Computed values

We ran r²SCAN+SOC on In<sub>2</sub>Sc<sub>4</sub>N<sub>3</sub>Sb<sub>3</sub> [No. 156] (on the lattice of In2Al4N3Sb3) and found that its N(E) within ~0.4 eV of E<sub>F</sub> is 0.349 states/eV per atom.
When titanium(IV) oxide [No. 137] is calculated with GGA-PBEsol, the electron band mass is 0.69 m_0. Measurements on TiO2 (anatase, I41/amd) find an electron mass of 1 m_e (smallest effective mass, slightly oxygen-deficient).
When GeCO<sub>4</sub> [No. 5] is calculated with HSE06@PBE, the theoretical E<sub>gap</sub> is 4.44 eV.
When WTiO4 [Cmmm] is calculated with CHGNet 0.3.0 (machine-learned potential) (remark: doubtful: it relaxed to a cell whose proportions differ from the given one's by over 8%; without LO-TO splitting), the maximum zone-center phonon frequency (no LO-TO splitting) is 494 1/cm.